Simulation summary

Hg2SSe (P-4m2, No. 115), -0.5% biaxial strain in the (001) plane by DFT-PBE => lattice strain Δd/d0 of the (001) planes 0.717 %
SrCu2O3 (Cmmm), -2% biaxial strain in the (001) plane by DFT-PBE (remark: doubtful) => lattice strain Δd/d0 of the (001) planes 1.658 %
ZrSiS (P4/nmm), -2.4% biaxial strain in the (001) plane by DFT-PBEsol => lattice strain Δd/d0 of the (001) planes 1.850 %
Li2FeTe2 (P-4m2, No. 115), -0.5% biaxial strain in the (001) plane by DFT-PBE (remark: not the ground state) => lattice strain Δd/d0 of the (001) planes 0.478 %